Task: estimate the RPBE on rescaled PBEsol geometries result for the (5 -1 1) surface of Co [Fm-3m] (unreconstructed, vicinal to (100)) (remark: not checked against measurements).
Answer: work function 4.24 eV

Q: What does r²SCAN+rVV10 give for Al(111) surface alloy with 25 at.% Ti in the outermost layer (remark: the added element's arrangement is assumed)?
A: The work function is 4.19 eV.